Calculated properties

formula & space group & system & theory & remark & result & experimental value \\
\hline
cubic Ag2O & Pn-3m & - & r2SCAN meta-GGA & - & computed least direct gap 0.25 eV & band gap = 1.46 eV (p-type) \\
rhombohedral NaBiSe₂ & R-3m & - & r2SCAN+rVV10 & - & elongation of the equilibrium shape 1.01; flatness of the equilibrium shape 1; mean surface energy of the equilibrium shape 0.42 J/m²; formation energy of a 5 nm particle -0.764 eV per atom & - \\
B2 ZrZn (1 0 0) & - & - & RPBE & on the Zr side of (100), with the saddle 0.40 eV below the gas & barrier to splitting gaseous NH3 in RPBE 0.00 eV & - \\
orthorhombic Y₆InSi₂ (1 0 0) & Immm & - & r2SCAN meta-GGA & - & surface energy 1.22 J/m² & - \\
tetragonal Ni₈Si (2 1 1) & I4/mmm & - & r2SCAN meta-GGA & - & surface energy 2.38 J/m² & - \\
orthorhombic La₁₁In₈Ga₁₂HfO₄₈ & F222 & - & r2SCANh & - & net magnetic moment 0.00 μB per atom & - \\
monoclinic V₆O₁₃ & C2/m & double counting: following, kelvin: 600 & r2SCAN+DMFT at 600 K & - & magnetic ions' share of the states at the poorer edge of the gap by DMFT, taken as 0 if there is no gap or a wide band sets it 0.00 % & - \\
tetragonal Cu₂InGaTe₄ (1 1 0) & I-4 & - & HSE06, as a correction to r2SCAN+rVV10 & - & ionisation energy by HSE06 5.16 eV; electron affinity by HSE06 at the most stable face 3.94 eV & - \\